When an I atom (in I3Ti; bonded to Ti, and to Zr of the surface) of reacted TiI4 (split into I3Ti (on O and Zr) and I (on Zr)) on clean monoclinic ZrO2(-111) slab (adsorbed at an areal density of 0.75/nm²) is calculated with r2SCAN on r2SCAN+rVV10 geometries (remark: other products may be lower), the Bader charge on I in the ground state is -0.53 e, the I Bader charge (core-hole state, incl. hole charge) is 0.08 e and the Bader electrons gained by the adsorbate upon core-hole creation (overestimates the charge transfer) is 0.23.
We ran r2SCAN on r2SCAN+rVV10 geometries on an I atom (bonded to Hf, and to Ni and Si of the surface) of intact adsorbed HfI4 on pristine NiSi(010) in the Pnma setting with b as the smallest lattice parameter (adsorbed at an areal density of 0.89/nm²) (remark: the thin slab distorts; the surface is metastable, as it has a lower form; partly dissociated, with a bond stretched by over 18%; at best metastable, as a reacted form is lower) and found that its Bader charge on I in the ground state is -0.38 e, its I Bader charge (core-hole state, incl. hole charge) is 0.01 e and its Bader electrons gained by the adsorbate upon core-hole creation (overestimates the charge transfer) is 0.74.